DFT results

With rev-vdW-DF2//r²SCAN+rVV10, we obtain for the reaction HexSH → C6H13S* + H* (by S-H scission; HexSH = hexanethiol) on clean (111) surface of copper (0.88 nm² surface unit cell) (remark: r2SCAN+rVV10 missed its lab check on barriers; crowded by its periodic images) an E_a from the adsorbed state of 0.47 eV. Calculations on Ti(CH3NCH2)(N(CH3)2)3 adsorbed on Al-terminated γ-TiAl(110) with rev-vdW-DF2 yield a net Bader charge of the adsorbate of -2.07 e, a ΔΦ_ads at an area of 1.83 nm² per adsorbate of -0.74 eV and a highest harmonic vibrational frequency of the adsorbate of 3064 cm^-1.